CdBe3Se2Te2 (Pm) was studied in DFT (PBEsol), where its electron effective mass m* equals 0.18 m_e. Within HSE06@PBE, In3AlO6 (Cm) (under an applied pressure of 4 GPa) is found to have a calculated minimum vertical band gap of 3.250 eV. Within PET-OMAD-S (machine-learned potential), CsSnClIBr (P4/mmm) (uniaxial strain ∥ [100]: +2.4%) is found to have an average volume per atom of 39.8 Å³ per atom. NbMoS3Se (P3m1) was studied in DFT (LDA), where its average volume per atom equals 18.2 Å³ per atom. Within hybrid DFT (HSE06), Pb3SnTi2O9 (P-3m1) is found to have a calculated Eg of 3.55 eV. Within DFT (PBE), Pr3Co13B2 (P6/mmm) is found to have a length of lattice vector a of 5.093 Å and a c of 10.73 Å. In the lab, Pr3Co13B2 (P6/mmm) shows a = 5.092 Å (298 K). LaYGa2O6 (R32) (under an applied pressure of 5 GPa) was studied in DFT (PBE), where its average volume per atom equals 11.5 Å³ per atom. Li2NbAsO6 (R3) was studied in DFT (PBE), where its Voigt–Reuss–Hill shear modulus equals 36.75 GPa, its modulus of elasticity (Hill average) equals 96.36 GPa, its elastic constant C11 equals 226.6 GPa, its elastic constant C12 equals 107.7 GPa and its elastic constant C13 equals 17.38 GPa.